Relaxed structures from a DFT study of Zn at the Σ5 (310)[001] symmetric tilt grain boundary in fcc Al

They can include metastable forms and reference structures, such as a clean host or a free molecule. Learned potentials proposed many of the starting structures, and made any amorphous part.

A bicrystal and its third vector (Al175Zn), relaxed in r2SCAN:
176
Lattice="7.9893 6.3161 -0.0012 -7.9893 6.3161 -0.0013 0.0001 -0.0057 28.5269" pbc="T T T"
Al -0.989 0.887 0.001
Al -2.987 2.945 0.002
Al 1.009 2.945 0.001
Al -0.989 7.199 -0.003
Al 3.005 7.201 -0.003
Al -2.986 9.259 0
Al 1.008 9.259 0
Al -2.985 5.426 1.286
Al 1.008 5.426 1.285
Al 5.004 5.424 1.285
Al 1.008 11.74 1.284
Al -0.989 3.484 1.787
Al 3.006 3.483 1.787
Al -0.989 9.797 1.786
Al 3.006 9.799 1.787
Al 1.008 1.584 2.367
Al -2.986 7.9 2.368
Al 1.008 7.9 2.368
Al 5.004 7.9 2.367
Al -4.983 6.035 3.028
Al -0.989 6.036 3.03
Al 3.006 6.035 3.027
Al 7.001 6.034 3.03
Al -2.985 4.104 3.712
Al 1.008 4.104 3.711
Al 5.004 4.103 3.713
Al 1.008 10.419 3.711
Al -0.989 2.218 4.281
Al -4.983 8.534 4.28
Al -0.989 8.534 4.281
Al 3.006 8.534 4.281
Al -6.98 6.642 4.928
Al -2.985 6.644 4.93
Al 1.008 6.644 4.929
Al 5.003 6.642 4.93
Al -4.982 4.749 5.558
Al -0.988 4.75 5.558
Al 3.005 4.749 5.557
Al -0.988 11.063 5.558
Al -2.986 2.847 6.197
Al 1.009 2.847 6.195
Al -2.986 9.161 6.197
Al 1.01 9.161 6.197
Al -0.988 0.947 6.816
Al -4.982 7.264 6.815
Al -0.988 7.263 6.818
Al 3.005 7.264 6.816
Al -2.985 5.369 7.462
Al 1.009 5.369 7.46
Al 5.002 5.368 7.461
Al 1.011 11.685 7.46
Al -0.988 3.473 8.08
Al 3.006 3.471 8.08
Al -0.988 9.785 8.08
Al 3.007 9.787 8.08
Al 1.009 1.569 8.715
Al -2.981 7.881 8.724
Al 1.005 7.881 8.724
Al 5.003 7.886 8.715
Al -4.979 5.988 9.348
Al -0.988 5.988 9.348
Al 3.003 5.988 9.346
Al 7.001 5.988 9.342
Al -2.98 4.105 9.998
Al 1.004 4.105 9.997
Al 5.006 4.094 9.994
Al 1.007 10.41 9.993
Al -0.988 2.219 10.563
Al -4.984 8.529 10.558
Al -0.988 8.521 10.579
Al 3.008 8.529 10.559
Al -6.982 6.594 11.235
Al 5.007 6.594 11.236
Al -2.976 6.601 11.263
Al 1 6.601 11.263
Al -4.981 4.73 11.904
Al 3.005 4.73 11.903
Al -0.988 4.761 11.94
Al -0.988 11.043 11.903
Al -2.981 2.834 12.481
Al 1.005 2.835 12.48
Al -2.991 9.143 12.485
Al 1.015 9.143 12.485
Al -0.988 0.886 12.981
Al -4.997 7.204 12.977
Zn -0.988 7.227 12.961
Al 3.021 7.204 12.979
Al -2.986 5.418 14.238
Al 1.01 5.418 14.237
Al -0.988 3.349 14.269
Al 3.004 3.359 14.263
Al 5.004 5.414 14.272
Al -0.988 9.673 14.255
Al 3.009 9.675 14.263
Al 1.01 11.73 14.272
Al -0.988 0.874 15.547
Al -4.978 7.19 15.541
Al -0.988 7.187 15.476
Al 3.003 7.19 15.543
Al -2.988 2.815 16.047
Al 1.012 2.815 16.046
Al -2.984 9.134 16.038
Al 1.008 9.134 16.038
Al -4.984 4.717 16.625
Al -0.988 4.723 16.612
Al 3.008 4.717 16.624
Al -0.988 11.031 16.622
Al -6.979 6.582 17.283
Al -2.975 6.584 17.267
Al 0.999 6.584 17.267
Al 5.003 6.582 17.284
Al -0.988 8.506 17.946
Al -0.988 2.2 17.968
Al -4.98 8.513 17.963
Al 3.004 8.513 17.964
Al -2.985 4.086 18.532
Al 1.009 4.086 18.531
Al 5.005 4.08 18.534
Al 1.008 10.396 18.533
Al -4.98 5.975 19.182
Al -0.988 5.974 19.18
Al 3.004 5.975 19.18
Al 7.001 5.974 19.184
Al 1.01 1.554 19.811
Al -2.982 7.867 19.805
Al 1.006 7.867 19.804
Al 5.003 7.87 19.811
Al -0.988 3.457 20.449
Al 3.007 3.456 20.447
Al -0.988 9.768 20.443
Al 3.007 9.772 20.447
Al -2.984 5.355 21.068
Al 1.008 5.355 21.066
Al 5.003 5.354 21.068
Al 1.01 11.67 21.067
Al -0.988 0.933 21.714
Al -4.981 7.249 21.71
Al -0.988 7.249 21.711
Al 3.005 7.249 21.712
Al -2.985 2.832 22.333
Al 1.009 2.832 22.332
Al -2.985 9.146 22.33
Al 1.009 9.146 22.33
Al -4.982 4.734 22.971
Al -0.988 4.735 22.971
Al 3.005 4.734 22.97
Al -0.988 11.049 22.968
Al -6.98 6.629 23.597
Al -2.985 6.629 23.598
Al 1.008 6.629 23.598
Al 5.003 6.629 23.598
Al -0.988 2.204 24.248
Al -4.983 8.52 24.245
Al -0.988 8.519 24.245
Al 3.006 8.52 24.247
Al -2.985 4.09 24.818
Al 1.008 4.09 24.817
Al 5.004 4.089 24.816
Al 1.009 10.405 24.815
Al -4.983 6.021 25.501
Al -0.988 6.021 25.5
Al 3.006 6.021 25.499
Al 7.001 6.021 25.5
Al 1.009 1.571 26.162
Al -2.985 7.887 26.161
Al 1.008 7.887 26.161
Al 5.003 7.887 26.162
Al -0.989 3.47 26.743
Al 3.006 3.469 26.742
Al -0.989 9.783 26.741
Al 3.006 9.785 26.742
Al -2.986 5.412 27.244
Al 1.009 5.412 27.243
Al 5.004 5.41 27.244
Al 1.009 11.726 27.242
Al -4.982 7.195 28.522
